Compound  System  Method  Remark  E$_a$ for desorption of the gaseous product (Arrhenius, 250 °C) [eV]  log10 of the first-order rate constant for desorption of the gaseous product in s⁻¹ at 250 °C
H-terminated Si(100)-(2×1), one H per surface dimer atom  reaction Si-H* + HfCp2Me2 → Si-Hf(C5H5)2Me* + CH4 (HfCp2Me2 = bis(cyclopentadienyl)dimethylhafnium), lateral cell area 1.18 nm², under 10 Pa of gas  transition-state theory on HSE06-D3(BJ)//r2SCAN+rVV10  not checked against measurements  0.11  11.5